Computed values

PET-MAD-S 1.6 (machine-learned potential) gives tetragonal ordered Mo0.5W0.5O3 (P4/n) (remark: without LO-TO splitting) a maximum zone-center phonon frequency (no LO-TO splitting) of 1009 cm⁻¹. DFT (LDA) predicts that trigonal Mg3Cd3SeTe5 (P3m1) has a harmonic average of the effective mass of holes over crystal directions of 0.280 mₑ. DFT-HSE06 gives monoclinic In2Al2N3P (Cm) (+1% uniaxial strain along [001]) an average volume per atom of 15 Å^3/atom. DFT-r2SCAN gives hexagonal Nb2Al (P63/mmc) a N(E) within ~0.2 eV of EF of 0.678 states/eV per atom, an isotropically averaged Drude plasma energy of 3.852 eV, a ħω_p,ab of 3.692 eV, an intraband plasma frequency ωp (E ∥ c) of 4.152 eV, a mean ρ0 × λ over crystal directions of 12.81 10⁻¹⁶ Ω m² and a ρ0λ within the basal plane of 12.81 10⁻¹⁶ Ω m². r2SCAN0 gives trigonal Cd3BeS2Te2 (P3m1) (at 6 GPa) a theoretical bandgap of 1.9 eV. WC gives Ca2MgSbBi (Cmc21) an average volume per atom of 30 Å^3/atom. DFT-r2SCAN gives BiGaSO6 (P312) a density ρ of 6.659 g/cc, a mean nearest-neighbour distance of 1.790 Å, an a of 4.878 Å, a lattice parameter c of 4.922 Å and an average distance from the S site to its 6 nearest neighbors of 1.684 Å. vdW-DF-cx predicts that tetragonal ScTi5Ru2Al4 (I4mm) (remark: doubtful: it includes the strain energy of another functional's geometry) has a formation energy referenced to the P4/mmm phases of Sc3RuAl2 and Ti3RuAl2 of 15.47 meV per atom.